Computed values

amorphous In-Ga oxide (In:Ga = 1:2), Ga atom (bonded to 4 O; 2.50 Å from the defect) at interstitial H (charge -1; as a hydroxyl; nearest metals Ga at 2.4 Å, Ga at 2.5 Å, Ga at 2.7 Å, Ga at 2.8 Å and In at 3.2 Å) / r2SCAN (remark: not checked against measurements; a learned potential made the glass; it may ionize in a larger cell; metals trap two of the electrons, and in HSE06 such forms are almost never as stable as charge +1; without the cell's charged background, about 0.2 eV higher per unit of positive charge; with the core hole its sign may differ) / initial-state Ga 1s core-level shift (CLS) from the mean Ga binding energy in the defect-free film -0.17 eV / initial-state Ga 1s core-level shift (CLS) from the same atom's binding energy in the pristine structure -0.18 eV
zinc-blende InP [F-43m], Be on In's site next to P on In's site, charge 0, Cs symmetry, local vibrational mode: the 13th highest of 13 found about its light atoms, mainly a stretch of P-P, in a phonon gap / r2SCAN (remark: its lab check passed, but had no case like this; further local modes may be missing) / harmonic wavenumber 187 cm^-1
amorphous multicomponent oxide with In, Ga and Zn cations in a mole ratio of 2:1:3, Zn atom (bonded to 4 O at 1.90 to 2.05 Å), pristine, quenched model 6 / LAK on r²SCAN geometries (remark: such values missed their lab check; a learned potential made the glass) / zinc-67 quadrupolar coupling C_Q -20.8 MHz
HZO [#7], Ta at the Hf position, polar orthorhombic phase, Hf and Zr in alternate (001) planes, charge 0, spin 1/2, about C1 symmetry, nucleus: O with 1 Hf at 2.12 Å, 2 Zr at 2.15 to 2.24 Å and 1 Ta at 2.23 Å, 2.23 Å from the atom with the most spin / PBEsol on HSE06 geometries / Fermi contact hyperfine coupling a<sub>iso</sub> of ¹⁷O 0.91 MHz / uniaxial hyperfine constant b of the oxygen-17 nucleus (A∥ = a + 2b) -3.02 MHz / e²qQ/h for ¹⁷O 0.79 MHz / integrated spin magnetization in the atom's Voronoi volume 0.035 electrons
am-HfO<sub>2</sub> with a surface F concentration of 6.7 at./nm², Ru atom (bonded to 10 C, and to Hf of the surface) of intact adsorbed RuCp2, surface concentration Γ = 0.84 nm⁻² / PBEsol ΔSCF on r²SCAN+rVV10 geometries (remark: its lab check passed, but had no case like this; one small patch, and a learned potential made the glass; the surface is metastable, as it has a lower form; its calibration, in a metal, may not carry over; less sure for a transition metal in a compound) / Ru 3d5/2 BE (vs. E<sub>vac</sub> of the adsorbate-free surface, one-point calibration to experiment) 286.17 eV
reaction Al(CH3CH(CH2)CH3)2(Me-amd)* → Al(CH3CH(CH2)CH3)2* + Me-amd* on Al/Cu-terminated η2-CuAl(001) (axes b < c < a), Me-amd: N,N'-dimethylacetamidinate / harmonic transition-state theory on RPBE//rev-vdW-DF2 (remark: no saddle, as the path falls straight to the products) / log10 of the reverse reaction rate per site in s⁻¹ at unit coverages and 300 °C 5.8 / log10 of the probability of reaction per surface impingement from the gas at 300 °C -10.8
bare TiO<sub>2</sub> anatase (101), reaction TiCl4 → TiCl3* + Cl* (dissociative adsorption), calculated in a cell of 1.16 square nanometers / transition-state theory on HSE06-D3(BJ)//r²SCAN+rVV10 (remark: r2SCAN+rVV10 missed its lab check on barriers) / log10(k<sub>f</sub>/s⁻¹) at 100 °C starting from the adsorbed pre-reaction complex 9.4 / log10(k<sub>f</sub>/s⁻¹) at 200 °C starting from the adsorbed pre-reaction complex 10.3 / log10(k<sub>f</sub>/s⁻¹) at 300 °C starting from the adsorbed pre-reaction complex 10.9 / log10(k<sub>f</sub>/s⁻¹) at 400 °C starting from the adsorbed pre-reaction complex 11.3
Cu on the Si site at the (103)[010] symmetric tilt grain boundary in C11b WSi<sub>2</sub>, solute coverage of one atom per 1.00 nm² / PBEsol (remark: not checked against measurements) / Rice-Wang change in work of separation per solute atom, solute at its most stable site on either fracture surface (negative if embrittling) 0.92 eV